Simulation summary

Formula, System, Method, Remark, Result
interstitial Ni solute atom in amorphous Si:H with c_H = 10 at.%, "charge state -1, averaged over the lowest-energy site in each cell", r²SCAN, a learned potential made the glass, net magnetic moment (spin) 1 μ_B
Al_Si near the interface of the SiO2-capped polar faces of Al0.25Ga0.75N, "3.8 Å deep in a-SiO2 on N-face Al0.25Ga0.75N (000-1), interface 2, 4 O neighbours", HSE06, one site in one model, "net magnetic moment (spin only) in charge state -1 0.00 μ_B; shortest interatomic distance from the Al atom to a bonded neighbour, O, charge state -1 1.726 Å; atomic charge of Al in the intrinsic atomic orbital basis, charge state -1 1.39 e"
extra H atom at an interstitial site near the amorphous La2O3/amorphous SiO2 interface, "4.0 Å from interface 1 in a-La2O3, bonded to 1 O for q = +2 and to 2 La for q = -1", HSE06, one site in one model; its depth differs with its charge, "net magnetic moment (spin only) in charge state -1 0.00 μ_B; shortest interatomic distance from the H atom to a bonded neighbour, La, charge state -1 2.537 Å; atomic charge of H in the intrinsic atomic orbital basis, charge state -1 -0.33 e"
an In vacancy near the interface of HfO2 on In-terminated InAs(001), "3.5 Å into the InAs from interface 2, the lower cation-terminated (001) face of InAs against HfO2, at a site bonded to 4 As", HSE06, one site in one model, "net magnetic moment (spin only) in charge state -2 1 μ_B; shortest As···As separation across the vacancy, charge state -2 3.54 Å; peak single-atom spin from Hirshfeld population analysis, on As, in the -2 charge state 0.73 μ_B"